DFT results

* amorphous InGaZnO4, O atom (bonded to 1 In, 1 Ga and 1 Zn; 3.01 Å from the defect) at an O vacancy holding two H (charge 0; as two H on metals; the missing O was bonded to 1 In, 1 Ga and 1 Zn; nearest metals Ga at 1.9 Å, Zn at 2.3 Å, In at 2.5 Å, Ga at 2.8 Å and Ga at 3.1 Å): HSE06 on r²SCAN geometries (remark: such values missed their lab check; a learned potential made the glass; includes a lasting rearrangement of the glass) ¹⁷O quadrupole coupling C_Q (eQV_zz/h) -3.62 MHz
* an isolated pair of neutral Ar and Mo atoms, lowest electronic state found, relative to the separate atoms: scalar-relativistic LDA (remark: not checked against measurements) V(r = 2 Å) 2.182 eV, V(r = 2.2 Å) 1.077 eV, V(r = 2.4 Å) 0.448 eV, V(r = 2.6 Å) 0.160 eV, V(r = 2.8 Å) 0.028 eV, V(r = 3 Å) -0.031 eV
* O at a (11-22)[1-100] STGB in hcp Ru, interstitial solute, areal density 4.23 nm⁻²: LAK + Landauer transport (remark: the same calculation in r2SCAN missed its lab check on pure metals' clean boundaries; may not be converged) additional specific resistance due to the solute 0.23 fΩ m², specific resistance 0.624 fΩ m², mean electron reflection probability 51.2 %, Landauer conductance per unit cross-sectional area 0.8207 ×10¹⁵ S/m²
* Ruddlesden–Popper (RP) compound Sr₃Sn₂O₇, unstressed: DFT (LDA) (remark: not checked against measurements) energy relative to 2 perovskite SrSnO3 + 1 rock-salt SrO -95.5 meV per formula unit
* reaction Ti(N(CH3)2)2* → Ti(N(CH3)2)* + N(CH3)2* on Si-terminated C49-TiSi2(021) (axes a < c < b): rev-vdW-DF2 (remark: this method puts whole depositions too far uphill) reaction energy E_rxn, non-interacting separate adsorbates -0.30 eV
* (311) twinning boundary in β-phase Sn: DFT-r2SCAN (remark: not checked against measurements; r2SCAN puts another bulk phase lower; may depend on the cell's size; the boundary is a wide layer) work of decohesion to relaxed, pristine free surfaces 0.65 J/m2
* NH₂N* dissociation into NH₂* and N* on the N/Ti-terminated TiN(100) surface: RPBE//rev-vdW-DF2 activation energy from the adsorbed reactant 1.18 eV
* amorphous In-Ga-Zn oxide (In:Ga:Zn = 4:2:3), O atom (bonded to 1 In, 1 Ga and 1 Zn at 1.81 to 2.18 Å), defect-free, quenched sample 2: HSE06 on r²SCAN geometries (remark: such values missed their lab check; a learned potential made the glass) ¹⁷O quadrupole coupling C_Q (eQV_zz/h) 4.19 MHz
* thermal ALD of RuSi on Ru/Si-terminated CsCl-type RuSi(110) from Ru(tmm)(CO)3, then SiH4, then H2, doses: 10 Pa for 2 s then 100 Pa for 10 s then 100 Pa for 10 s, with 5 s purges, tmm: trimethylenemethane: a mean-field microkinetic model on rev-vdW-DF2 (worse than guessing on published processes) (remark: this model missed its lab check; the model has no sink for the precursor's carbon, so any that stays limits growth; no growth of RuSi; that may be false, as this functional puts deposition too far uphill) net growth per cycle (GPC) of Ru at 100 °C 0.00 atoms/nm², net growth per cycle (GPC) of Si at 100 °C 0.00 atoms/nm², net growth per cycle (GPC) of Ru at 200 °C 0.00 atoms/nm², net growth per cycle (GPC) of Si at 200 °C 0.0061 atoms/nm², net growth per cycle (GPC) of Ru at 300 °C 0.020 atoms/nm², net growth per cycle (GPC) of Si at 300 °C 0.030 atoms/nm²
* gaseous Si(NH2)(OMe)2, name: amidodimethoxosilicon: ωB97M-V//ωB97X-D3(BJ) root-mean-square orbital radius r_rms of the electron removed by vertical ionization 1.7 Å
* SiHF-Si bond cleavage on model Si(100) (edge of a Si10 cage, H caps, etching species: HF, solvent: water), 3 additional explicit water molecules, 1 M etchant, associative mechanism: PBE0-D3(BJ)/SMD//B3LYP-D4 (remark: this method missed its lab check) reactant-complex free energy at 25 °C, referenced to the free reactants 26.3 kJ/mol, free-energy difference at 25 °C (first intermediate, an adduct, minus separated reactants) 34.1 kJ/mol, G_rel of the second TS (Si–Si bond rupture, 25 °C, zero at the isolated reactants) 76.7 kJ/mol, G_rel of intermediate 2 after bond scission and attachment of a new group to the center (25 °C, reference: separated reactants) 65.4 kJ/mol, G(product complex) − G(separated reactants) at 25 °C -30.9 kJ/mol
* OH-terminated amorphous SiO₂ (4.1 OH/nm²), reaction O-H* + Si(OEt)4 → O-Si(OEt)3* + EtOH (first ligand exchange), surface supercell of 1.45 nm²: ωB97M-V//r²SCAN+rVV10 (remark: not checked against measurements; one patch of a glass that a learned potential made) adsorption energy before reaction (negative if bound) -1.55 eV, energy of the separated products relative to the separated reactants -0.94 eV, energy change from the separated reactants to the separated products, at the energetically preferred site found -1.08 eV, energy of reaction from isolated reactants to adsorbed products, before any product desorbs -1.53 eV, product desorption energy 0.59 eV
* freestanding (010)-oriented Hf₀.₅Zr₀.₅O₂ thin film 4 cation layers thick, cut from the ferroelectric orthorhombic Pca2_1 phase, c as the polar axis, Hf layers alternating with Zr layers, each surface carrying 2 adsorbed H₂O per 27 Å²: HSE06 on r²SCAN+rVV10 geometries (remark: the same calculation in r2SCAN+rVV10 missed its lab check) surface energy σ (mean of both faces, relative to the crystal and free H2O at 0 K) -0.03 J/m2, [E(slab + n H₂O) − E(bare slab) − n E(H₂O)]/n -1.527 eV
* gas-phase dissociative electron attachment e⁻ + ZnMe(hfac) → ZnMe + hfac⁻, hfac: hexafluoroacetylacetonato: B2GP-PLYP-D3(BJ)//ωB97X-D3(BJ) (remark: not checked against measurements) 0 K thermochemical threshold energy 0.47 eV
* gaseous Mo(NtBu)Me2, name: (tert-butylimido)dimethylmolybdenum: ωB97M-V without VV10//ωB97X-D3(BJ) dipole moment 1.17 D
* gas-phase reaction GeCl3(OiPr) → GeHCl3 + Me2CO: r²SCAN-D4//PBE0-D3(BJ) (remark: not checked against measurements) one-step enthalpic barrier at 298 K 229.3 kJ/mol